orthorhombic Pt5Al3 (No. 55) | r²SCAN | atomic volume: 14.5 Å^3/atom